Q: What does r2SCAN+rVV10 give for Ga₂Te₃ (gallium sesquitelluride) (space group No. 44)?
A: The second-order elastic constant C11 is 77.2 GPa, the second-order elastic constant C12 is 6.2 GPa, the second-order elastic constant C13 is 18.1 GPa, the second-order elastic constant C22 is 65.1 GPa, the second-order elastic constant C23 is 19.3 GPa and the second-order elastic constant C33 is 43.5 GPa.

Task: estimate the r²SCAN result for ScHf2Ni4Ge2Si2 (space group Immm).
Answer: ρλ along the worst axis 31.2 ×10⁻¹⁶ Ω m²

Q: What does r²SCAN give for Hf2FeCoRh2Al2 (space group P-4m2)?
A: The total magnetic moment per atom is 0.0 μB/atom.

Task: estimate the r²SCAN result for Y₂NiRh₃Ge₄ (space group No. 115).
Answer: ρλ along the worst axis 25.7 ×10⁻¹⁶ Ω m² and degree of transport spin polarisation 8 %

Q: What does r2SCAN+U give for cubic CdMn₇O₁₂?
A: The real part of the dielectric function at 633 nm is 2.7 and the absorptive part ε2 of the complex permittivity for 633 nm light is 2.8.

Q: What does r²SCAN give for MgZr3Cu4 (space group I4/mmm)?
A: The elastic shear modulus is 30.8 GPa, the elastic modulus is 84.9 GPa, the Poisson's ratio σ is 0.38, the mass density is 6.86 g/cm³, the hydrostatic bulk modulus is 116 GPa and the elastic anisotropy index Aᵁ is 0.70.

Q: What does r²SCAN give for FeAl₃ (iron trialuminide) (space group No. 63)?
A: The principal EFG component Vzz at the Fe site is -3.94 ×10²¹ V/m² and the iron electric field gradient (EFG) asymmetry parameter is 0.05.

Q: What does r²SCAN give for La2PtCuAu (space group P21/m)?
A: The ρλ along the worst axis is 30.8 ×10⁻¹⁶ Ω m².

Q: What does r2SCAN+U+rVV10 give for KCuVBr₅ (space group No. 15)?
A: The minimum Cu–Br interatomic distance is 2.41 angstrom, the minimum V–Br interatomic distance is 2.54 angstrom and the minimum K–Br interatomic distance is 3.17 angstrom.

Task: estimate the r²SCAN result for Nb2Si (space group I4/mcm).
Answer: imaginary part of the dielectric constant due to interband transitions at 3 eV 17 and imaginary part of the dielectric constant due to interband transitions at 5 eV 10

Q: What does r2SCAN+rVV10 shifted to the HSE06 gap give for C₈H₁₀N₄O₄ (space group No. 2)?
A: The E_onset (direct absorption, α = 1/μm) is 3.77 eV, the theoretical excess of the optical onset over the energy gap is 0.03 eV, the E_onset (direct absorption, α = 10/μm) is 3.98 eV, the coefficient of direct absorption for 589 nm light is 0.00 per μm and the theoretical maximum power conversion efficiency of a 0.5 μm thick solar cell from direct absorption is 0.4 %.

Task: estimate the HSE06 result for LiLaPd₂Ge₂ (space group No. 164).
Answer: theoretical energy band gap 0.0 eV